Calculated properties

- monoclinic As1 Ba1 N1 Sn2 [#15]: r²SCAN magnetic moment 0.0 μB/atom
- monoclinic Al1 Ir1 Nb1 Te5 [#11]: r²SCAN+rVV10 density 7.08 g/cm³, E$_{compound}$ − E$_{competing}$ phases 101 meV per atom, E$_{coh}$ 4.24 eV per atom, DOS at E$_{F}$ 0.36 per eV per atom
- tetragonal C5 O14 Rh4 [#129], non-spin-polarized: r²SCAN+rVV10 density 3.92 g/cm³, E$_{coh}$ 5.51 eV per atom
- tetragonal In1 Mn2 Te5 Ti1 [#123]: r²SCAN+rVV10 calculated E$_{g}$ 0.0 eV
- monoclinic As1 Ir2 O5 [#12]: r²SCAN+rVV10 (remark: the magnetic order is undecided) magnetic moment 0.1 μB/atom
- orthorhombic B20 Li3 Mo4 Nb3 [#44]: r²SCAN, at 300 K with vibrations vibrationally corrected r²SCAN volume at 300 K 8.74 Å³ per atom
- Pt4CuSb3 [P6/mmm]: r²SCAN+rVV10 density 12.45 g/cm³, E$_{compound}$ − E$_{competing}$ phases 338 meV per atom, E$_{coh}$ 4.66 eV per atom, DOS at E$_{F}$ 0.57 per eV per atom
- cubic F6 Ge1 Pd1 [#225]: HSE06 atomic volume 16 Å³ per atom
- GaP (gallium(III) phosphide): r²SCAN magnetic moment 0.0 μB/atom
- monoclinic Cs3 In1 Mg1 Sn3 [#11]: r²SCAN density 3.98 g/cm³, E$_{compound}$ − E$_{competing}$ phases 30 meV per atom, E$_{coh}$ 2.31 eV per atom
- monoclinic La2 Ni1 S6 Zn1 [#14]: r²SCAN+rVV10 atomic volume 20 Å³ per atom
- BaSc2Sn3 [P6/mmm]: r²SCAN formation enthalpy -0.7 eV per atom
- tetragonal Al6 Cu1 Os3 [#123]: r²SCAN atomic volume 14 Å³ per atom
- NbSeF2 [P4/nmm]: r²SCAN+rVV10 atomic volume 20 Å³ per atom
- monoclinic Fe1 Mn1 O3 [#15]: r²SCAN+U maximum local moment m$_{max}$ 3.87 Bohr magnetons, magnetisation μ$_{0M}$ 0.00 T, FM stabilisation energy against the most favourable competing order -150.7 meV per magnetic atom
- orthorhombic Ba2 Ni2 O5 [#41]: r²SCAN+U magnetic moment 0.0 μB/atom
- cubic Cu6 Ge1 S8 W1 [#216]: HSE06 calculated E$_{g}$ 1.7 eV
- monoclinic Bi2 Cs3 La1 Se6 [#12]: r²SCAN+rVV10 atomic volume 34 Å³ per atom
- Ag2AlO(BO3) [P21/c]: r²SCAN formation enthalpy -1.9 eV per atom
- tetragonal Ge1 Mn1 Y1 [#129]: r²SCAN density 5.98 g/cm³, E$_{coh}$ 4.46 eV per atom, DOS at E$_{F}$ 0.255 per eV per atom
- orthorhombic Bi1 Ga3 O6 [#61]: r²SCAN+rVV10 density 7.19 g/cm³, E$_{compound}$ − E$_{competing}$ phases 54 meV per atom, E$_{coh}$ 4.78 eV per atom
- BaMnCrO6 [Pc]: r²SCAN+U formation enthalpy -2.2 eV per atom
- Nb2SiO5 [C2/m]: r²SCAN+rVV10 magnetic moment 0.0 μB/atom
- trigonal Mg2 O3 Zn1 [#164]: r²SCAN formation enthalpy -2.5 eV per atom